rev-vdW-DF2//r2SCAN+rVV10 run on clean Cu(111), (2,4-dimethylpentadienyl)(ethylcyclopentadienyl)ruthenium adsorbed on a full inhibitor layer of acetylacetone (enol) (bound by Hacac → C5H7O2* + ½ H2; 2.7 per nm²), simulation cell cross-section 1.48 nm² (remark: not checked against measurements) finished: molecular ΔE_ads (negative for binding) = -0.56 eV
transition-state theory on rev-vdW-DF2//r2SCAN+rVV10 run on amorphous SiO2 with a surface F density of 4.1 nm⁻², (1-ethyl-1,4-cyclohexadiene)(ethylbenzene)ruthenium adsorbed, 1.45 nm² supercell, gas pressure 10 Pa (remark: not checked against measurements; crowded by its periodic images; one patch of a glass that a learned potential made; the slab has a lower form) finished: log10 of the equilibrium fractional coverage of the molecular (non-dissociated) precursor state at 250 °C, ignoring its reactions = -8.1
transition-state theory on optB88-vdW//r2SCAN+rVV10 run on chlorinated monoclinic HfO2(-111), with 2.3 terminal Cl and 6.9 bridging Cl per nm², reaction Mo(CO)6 → Mo(CO)5* + CO, 1.31 nm² cell, gas at 10 Pa (remark: r2SCAN+rVV10 missed its lab check on sticking probabilities; includes the strain of a crowded layer) finished: log10 of the net rate per site in s⁻¹ at 150 °C, for this reaction in the absence of competing ones = -9.7, log10 of the net rate per site in s⁻¹ at 250 °C, for this reaction in the absence of competing ones = -7.7, log10 of the net rate per site in s⁻¹ at 350 °C, for this reaction in the absence of competing ones = -6.2, log10 of the net rate per site in s⁻¹ at 450 °C, for this reaction in the absence of competing ones = -5.2
transition-state theory on r2SCAN+rVV10 run on bare W(110), reaction SiH2I2 → SiH2I* + I* at a full inhibitor layer of butanethiol (bound by BuSH → C4H9S* + ½ H2; 6.1 per nm²), less one molecule per cell,, 1.48 nm² cell, gas at 10 Pa (remark: not checked against measurements; from a constrained structure, not a true saddle; the inhibitors move aside, over an unknown barrier; the reference layer relaxed to a lower form; the top may be a constrained point on the way into the layer; with estimated vibrations) finished: log₁₀ of the Arrhenius prefactor for the surface reaction starting from the adsorbed state, in s⁻¹, at 400 °C = 12.2, lg(k/s⁻¹) for the reaction starting from the adsorbed state, 400 °C = 9.1